First-principles data

## one Xe atom on free-standing graphene with a 16-atom hole (four rings, fused as in pyrene) whose 10 rim atoms are replaced by O, in its physisorption well
r²SCAN+rVV10 results
distance from the sheet's mid-plane: 0.23 Å
lateral distance from the defect's centre: 0.02 Å
Bader charge of Xe: 0.01 e
shortest distance from the guest Xe to the sheet's O: 3.93 Å
largest displacement of an atom of the sheet: 0.00 Å
net spin moment: 0.00 μB

## vapor-phase ligand metathesis of B(CH2CH3)2(CH3) with Zn(C2H5)2 giving B(CH2CH3)3 and Zn(C2H5)(CH3)
ωB97X-D3(BJ) results
B-C distance (reacting bond in the first reactant): 1.58 Å
B-C Mayer bond order (reacting bond in the first reactant): 1.21
Hirshfeld charge on the B in the first reactant: 0.19 e
Zn-C distance (reacting bond in the second reactant): 1.96 Å
Zn-C Mayer bond order (reacting bond in the second reactant): 0.97
Hirshfeld charge on the Zn in the second reactant: 0.48 e

## gaseous Cu(vtms), name: (vinyltrimethylsilane)copper
binary-encounter-Bethe (BEB) theory on G0W0 levels//ωB97X-D3(BJ) results
remark: not checked against measurements
total electron-impact ionization cross section at 8 eV: 0.790 Å²
total electron-impact ionization cross section at 10 eV: 1.57 Å²
total electron-impact ionization cross section at 12 eV: 2.61 Å²
total electron-impact ionization cross section at 15 eV: 4.97 Å²
total electron-impact ionization cross section at 20 eV: 9.99 Å²
total electron-impact ionization cross section at 30 eV: 16.9 Å²

## gas-phase ion-pair formation e⁻ + Mn(EtCp)(OH) → Mn(EtCp)⁺ + OH⁻ + e⁻
ωB97M-V//ωB97X-D3(BJ) results
remark: not checked against measurements
thermochemical threshold energy at 0 K: 9.00 eV